Simulation summary

trigonal YbMg2Sb2 (space group P-3m1) (+1.5% biaxial strain in (0001), no Poisson relaxation) was studied in PBEsol (remark: 4f levels left out), where its E(ε) − E(0) equals 4.336 meV per atom and its half-trace of the in-plane stress tensor (compression negative) equals 1.640 GPa.
orthorhombic TiIrGe2 (space group Pmn21) was studied in PBE, where its N(E) within ~0.2 eV of EF equals 0.632 states/eV per atom.
cubic V4AlSe8 (space group F-43m) was studied in PBE (remark: doubtful: the average over energy may be far from the value at the Fermi level itself, and can even change the other way), where its spin polarization near the Fermi level equals -25.35 %.
Within SevenNet-0 (machine-learned potential), Fe3PtPdNi (space group Amm2) is found to have a wavenumber of the lowest-lying optical phonon at the Brillouin zone centre (negative if imaginary) of -63.72 cm⁻¹.
Within PBEsol, monoclinic YSc2GaN4 (space group Cm) (remark: doubtful) is found to have an electron effective mass of 0.32 m₀.
orthorhombic ZrTi3O8 (space group Cmmm) (shear strain of +3% between the [100] and [010] directions) was studied in LDA (remark: without LO-TO splitting), where its maximum zone-center phonon frequency (no LO-TO splitting) equals 810 cm⁻¹.
Within PBE, Ga2PSb (space group P3m1) (+2% biaxial strain in the (0001) plane, other dimensions held) is found to have a mean NN distance of 2.496 angstrom, a shortest bond length from P to its first coordination sphere of 2.408 angstrom and a longest P bond length in the first coordination shell of 2.534 angstrom.
trigonal MgZn3O4 (space group P3m1) ((0001) in-plane biaxial strain of +1%) was studied in PBEsol+D3, where its E(ε) − E(0) equals 1.364 meV per atom and its half-trace of the in-plane stress tensor (compression negative) equals 1.714 GPa.